Crystal & Space group & Case & Theory & ΔE_C (RPBE) [eV] \\
\hline
GeTiZr & P4/nmm, no. 129 & (001) surface & RPBE & 2.40 \\
GeTiY & P4/nmm, no. 129 & (001) surface & RPBE & 3.14 \\